According to DFT (LDA), MgLa2O4 (I4/mmm) (shear strain of +1.5% between the [110] and [001] directions) has a calculated energy gap of 2.3 eV.
According to GW (G₀W₀@PBEsol), BaPbF4 (R-3m) has a calculated direct band gap of 7.186 eV.
At the DFT-r2SCAN level, RbCdBr3 (Pm-3m) (remark: without LO-TO splitting) shows an ω_max(Γ) of 161 cm^-1.
At the DFT-PBEsol level, MoWCrN3 (P3m1) shows a mean atomic volume of 9 Å^3/atom.
At the DFT-PBEsol level, ordered Ta0.5Nb0.5C (R-3m) shows a theoretical density of 11.25 g/cm^3 and an average nearest-neighbor distance of 2.219 Å.
According to MACE-MPA-0 (machine-learned potential), Mg2CdZnO4 (P4/mmm) (+2% biaxial strain in the (110) plane) (remark: without LO-TO splitting) has an ω_max(Γ) of 519 cm^-1.
According to DFT-PBEsol, GeSi2C3 (I-4m2) has a theoretical density of 4.207 g/cm^3, an average nearest-neighbor distance of 1.905 Å, a lattice parameter a of 3.132 Å, a length of lattice vector c of 13.27 Å and an average distance from the Ge site to its 4 nearest neighbors of 1.960 Å.
According to DFT (LDA), ordered RbBr0.5I0.5 (P4/mmm) has a shear modulus (VRH average) of 12.93 GPa, a Hill-averaged Young's modulus of 32.83 GPa, an elastic stiffness coefficient c11 of 46.55 GPa, an elastic stiffness coefficient c12 of 12.43 GPa and an elastic stiffness coefficient c13 of 12.71 GPa.
According to DFT-PBEsol, ordered Sn0.1Si0.4Ge0.5 (R3m) (biaxial ε∥ = +1%, (0001) plane) has a relative change in the (0001) interplanar spacing of -0.446 %.
At the r²SCAN+D4 level, ordered Mg0.75Zn0.25O (P4/mmm) shows a calculated energy gap of 3.4 eV.
According to DFT-PBEsol, PbAl2S4 (Cccm) (remark: doubtful) has a hole effective mass (harmonic mean over directions) of 0.738 m_e.
At the PBE0@PBE level, a 2D form of GaTe (strained +0.5% along both in-plane axes) shows a calculated direct band gap of 2.747 eV.
According to DFT (LDA), ordered InSe0.5S0.5 (R3m) (+1.5% uniaxial deformation along [0001]) has an energy relative to the unstrained structure of 0.275 meV atom⁻¹ and a uniaxial stress σ (positive in tension) of 0.451 GPa.
According to DFT-PBE, WZrN2 (Pmma) has a ΔEf of -0.8 eV atom⁻¹.
According to PBE+D3(BJ), HfSnS2Se2 (Pm) (at 4 GPa) has a mean atomic volume of 22 Å^3/atom.
According to DFT-PBE, AlTaO4 (I-4m2) (-3% biaxial strain in (001), no Poisson relaxation) has an energy relative to the unstrained structure of 35.64 meV atom⁻¹ and a mean in-plane stress (negative in compression) of -16.90 GPa.
According to DFT-PBEsol, CuGaSn2O6 (R3) has a calculated energy gap of 0.0 eV.
According to PET-OMat-S (machine-learned potential), ordered Pd2Ge0.5Si0.5 (P-6m2) has a ΔEf of -0.5 eV atom⁻¹.
At the HSEsol level, Sb2STe2 (R3m) (at 1.5 GPa) (remark: doubtful: the step to a band edge, which was taken from another method's bands, may not hold here) shows a calculated direct band gap of 0.514 eV.
According to optB88-vdW, a 2D form of WReSe4 has an electronic DOS in a window of about ±0.2 eV centered on the Fermi energy of 0.377 states/eV per atom.
At the PBE+D3 level, Sn5ZnO6 (Pmm2) (+2% uniaxial deformation along [010]) shows a calculated energy gap of 0.3 eV.
At the SCAN level, LaIn3 (Pm-3m) (lattice fixed to that of LuIn3) (remark: doubtful) shows an electronic DOS in a window of about ±0.2 eV centered on the Fermi energy of 0.458 states/eV per atom and a Fermi-surface average of vF of 6.186 10⁵ m/s.
According to HSE06@PBE, Al2PAs (P3m1) has a calculated energy gap of 2.3 eV.
According to PBE0@PBE, CaBiS2F (P4/nmm) (remark: doubtful: the k-points may have missed a band edge, or a crossing of bands) has a calculated direct band gap of 1.755 eV.